According to PBE0-D3(BJ)/SMD//B3LYP-D4, the aqueous cleavage of the Si-Sb bond of Si(OH)3-SbH2 (a cluster model of antimony-doped silicon) by OH⁻ (3 further explicit waters, etchant at 1 mol/L, associative path) (remark: this method missed its lab check; the change with temperature is unreliable) has a log10 of the Eyring rate per bond in s⁻¹ (80 °C, 1 mol/L of etchant) of 4.1. According to ωB97M-V/C-PCM//B3LYP-D4, cleavage of the Ge–O bond in Ge(OH)3-OH by OH⁻ in aqueous solution (microsolvated by 3 extra waters, 1 mol/L etchant, associative route) (remark: this method missed its lab check; the change with temperature is unreliable) has a log10 of the Eyring rate per bond in s⁻¹ (80 °C, 1 mol/L of etchant) of 7.3. According to LC-ωPBE-D3(BJ)/SMD//B3LYP-D4, Si–Ge bond cleavage in SiH3-GeH3 (SiGe cluster model) by OH⁻ and N(CH3)4⁺ in aqueous solution (associative mechanism, 3 additional explicit waters, preformed etchant complex at 1 mol/L) (remark: this method missed its lab check; the change with temperature is unreliable; ωB97M-V's barriers for Ge and SiGe are far above those from measured etch rates) has a log10 of the Eyring rate per bond in s⁻¹ (80 °C, 1 mol/L of preassociated etchant) of 4.0. At the LC-ωPBE-D3(BJ)/SMD//B3LYP-D4 level, the aqueous cleavage of the Si-N bond of Si(NH2)F2-N(SiH3)2 (a cluster model of silicon nitride) by water (helped by NH3) (3 further explicit waters, etchant at 1 mol/L, associative path) (remark: this method missed its lab check; the change with temperature is unreliable; ωB97M-V's Si-N barriers are far below those from measured etch rates) shows a log10 of the Eyring rate per bond in s⁻¹ (80 °C, 1 mol/L of etchant) of 6.1.